(101)-oriented alpha-cristobalite SiO2 with a silanol number of 4.9 OH/nm2 (all single silanols), reaction O-AlMe(OiPr)* + NH2 → O-Al(OiPr)(CH2)* + NH3 (hydrogen abstraction by a radical; following O-H* + AlMe2(OiPr) → O-AlMe(OiPr)* + CH4; the grafted Al is bonded to one O and one OH of the surface), lateral cell size 1.63 nm²; r2SCAN+rVV10 (remark: not checked against measurements; no other adsorption site was searched); ΔE_ads of the pre-reaction complex (negative when bound) -0.08 eV
2×1 reconstruction of the clean Si(001) surface, reaction SiH2I2(g) → SiH2I* + I* (dissociative adsorption; the two halves go to neighbouring atoms of two dimers in one row) at whichever two nearby dimer atoms give the lowest path (bare Si and bare Si), lateral cell area of 2.36 nm²; r2SCAN+rVV10 (remark: not checked against measurements); adsorption energy of the reactant before it reacts (negative values mean binding) -0.78 eV; ΔE_rxn from the separated reactants to the product, at the most favourable site found -2.99 eV
otherwise H-terminated Si(001)-(2×1) with rebonded SB steps, reaction PH3(g) → PH2* + H* (dissociative adsorption; PH2 goes to the Si atom and H to the Ge atom) at two neighbouring rebonded atoms at a step's foot (bare Si and bare Ge), lateral cell area of 4.73 nm²; rev-vdW-DF2//r2SCAN+rVV10 (remark: not checked against measurements); adsorption energy of the reactant before it reacts (negative values mean binding) -1.24 eV; reaction energy from separated reactants to product -2.18 eV
hydroxylated monoclinic HfO2(-111) surface with terminal and bridging OH densities of 2.3 and 2.3 nm⁻², respectively, reaction O-H* + SiPh(OMe)3 → O-SiPh(OMe)2* + MeOH (first ligand exchange), lateral cell area of 1.31 nm²; RPBE//r2SCAN+rVV10 (remark: not checked against measurements); adsorption energy of the reactant before it reacts (negative values mean binding) 0.48 eV; E(separated products) − E(separated reactants) -0.30 eV; energy change from separated reactants to products still adsorbed on the surface -0.64 eV; product desorption energy 0.34 eV
(0001)-oriented α-Al2O3 with a hydroxylated surface, 15.3 bridge-bonded OH per nm², reaction Ru(dmbd)(CO)3 → Ru(dmbd)(CO)2* + CO (neutral ligand's displacement; dmbd = 2,3-dimethylbutadiene), lateral cell area of 1.37 nm²; RPBE//r2SCAN+rVV10 (remark: not checked against measurements); adsorption energy of the reactant before it reacts (negative values mean binding) 0.29 eV; E(separated products) − E(separated reactants) 1.74 eV; energy of the separated products relative to the separated reactants, at the best site found 1.72 eV; energy change from separated reactants to products still adsorbed on the surface 1.83 eV; product desorption energy -0.09 eV
unpassivated Ge(100) surface, p(2×2) reconstruction with buckled dimers, etch step CHF3(g) → CHF2 (on 1 Ge) + F (on 1 Ge) (CHF3 breaking its C-F bond), A = 1.28 nm² per surface cell; r2SCAN+rVV10 (remark: not checked against measurements); ΔE_ads before reaction (negative if bound) -0.26 eV; reaction energy relative to the separated reactants -1.32 eV